DFT results

crystal  space group  case  functional  remark  E_form [eV]
tetragonal Ta3IrRh2  P4/mmm, no. 123  neutral Rh antisite on the Ta site (next to 8 Rh and 4 Ta), 24-atom supercell, referenced to the pure elements  SevenNet-l3i5 (machine-learned potential)  -  -0.39
tetragonal HfPd2Cu  P4/mmm, no. 123  neutral Cu monovacancy, 32-atom supercell, referenced to the pure elements  HSE  doubtful: it includes the strain energy of another functional's geometry  0.87
hexagonal Sc3Zr3FeBi2  P-62m, no. 189  neutral Sc monovacancy, 27-atom supercell, referenced to the pure elements  r2SCAN+SOC  doubtful: it includes the strain energy of another functional's geometry  1.73
trigonal BaMgBiH  P3m1, no. 156  neutral Bi monovacancy, 32-atom supercell, referenced to the pure elements  PET-OMat-S (machine-learned potential)  -  2.43
monoclinic Hf8C2N3  C2/m, no. 12  neutral N monovacancy (site 1 of 2), 26-atom supercell, referenced to the pure elements  SevenNet-l3i5 (machine-learned potential)  -  3.52
cubic Ba2ZrRuO6  Fm-3m, no. 225  neutral Zr antisite on the Ba site, 30-atom supercell, referenced to the pure elements  r²SCAN  -  1.04
monoclinic Zr3TaSe7Te  Cm, no. 8  neutral native Zr interstitial, 36-atom supercell, referenced to the pure elements  PET-OMat-S (machine-learned potential)  doubtful: it includes the strain energy of another functional's geometry  -1.53
hexagonal LaScNiP2  P6_3mc, no. 186  neutral La monovacancy, 30-atom supercell, referenced to the pure elements  GGA-PBEsol  -  5.45